DFT results

Calculations on the reaction O-H* + HfCl4 → O-HfCl3* + HCl at a full inhibitor layer of pinacolborane (bound by HBpin + H* → BC6H12O2* + H2; 3.3 per nm²), less one molecule per cell, on amorphous HfO2 with 6.7 OH per nm² (1.19 nm² cell) with optB88-vdW//r2SCAN+rVV10 (remark: not checked against measurements; one patch of a glass that a learned potential made) yield a reaction energy (from the separated reactants to the adsorbed products) of -0.95 eV and a reaction energy (from the separated reactants to the separated products) of -0.60 eV.

With r2SCAN+rVV10, we obtain for the reaction [C4H9S]* + WOCl4 → Cl* + [C4H9S]WOCl3 at a full inhibitor layer of butanethiol (bound by BuSH → C4H9S* + ½ H2; 5.6 per nm²) on bare (100) face of TiN (1.78 nm² cell) (remark: not checked against measurements; other bonds change too; the reference layer relaxed to a lower form) a reaction energy (from the separated reactants to the separated products) of 0.71 eV.

Calculations on the reaction [C6H5O3P]H* + HfCl4 → [C6H5O3P]HfCl3* + HCl at a full inhibitor layer of phenylphosphonic acid (bound by PhPO3H2 + OH* → PC6H6O3* + H2O; 3.4 per nm²) on amorphous SiO2 with 4.1 OH per nm² (1.45 nm² cell) with rev-vdW-DF2//r2SCAN+rVV10 (remark: not checked against measurements; a chelated product may be lower; one patch of a glass that a learned potential made; the slab has a lower form) yield a reaction energy (from the separated reactants to the separated products) of 0.44 eV.

With r2SCAN+rVV10, we obtain for bis(acetylacetonato)dioxomolybdenum adsorbed on a full inhibitor layer of acetic acid (bound by AcOH → C2H3O2* + ½ H2; 7.4 per nm²), less one molecule per cell, on clean (110) facet of W (1.48 nm² cell) a shortest distance from the molecule's O to an inhibitor's H of 2.04 Å, a height of the precursor's Mo above the undisturbed layer's top heavy atom of 2.7 Å and a net Bader charge of the adsorbed molecule of -0.37 e.

Calculations on the reaction [C4H11O3Si]H* + HfCp(NMe2)3 → [C4H11O3Si]Hf(C5H5)(NMe2)2* + HNMe2 (HfCp(NMe2)3 = (cyclopentadienyl)tris(dimethylamido)hafnium) at a full inhibitor layer of butyltrihydroxysilane (bound by Si(nBu)(OH)3 → SiC4H11O3* + ½ H2; 5.1 per nm²) on clean (0001) facet of Ru (1.57 nm² cell) with r2SCAN+rVV10 (remark: not checked against measurements; from a constrained structure, not a true saddle) yield a transition-state energy (relative to the separated reactants) of 3.21 eV and an activation barrier (from the adsorbed state) of 3.91 eV.

Calculations on the reaction Ru(tmm)(CO)3 → Ru(tmm)(CO)2* + CO* (Ru(tmm)(CO)3 = tricarbonyl(trimethylenemethane)ruthenium) at a full inhibitor layer of ethanol (bound by EtOH → C2H5O* + ½ H2; 4.7 per nm²), less one molecule per cell, on bare Cu(111) (1.48 nm² cell, gas at 10 Pa) with transition-state theory on r2SCAN+rVV10 (remark: not checked against measurements; from a constrained structure, not a true saddle; the inhibitors move aside, over an unknown barrier; the top is only an upper limit; the top may be a constrained point on the way into the layer; with estimated vibrations) yield a log10 of the prefactor of the reaction from the adsorbed state in s⁻¹ (250 °C) of 12.6.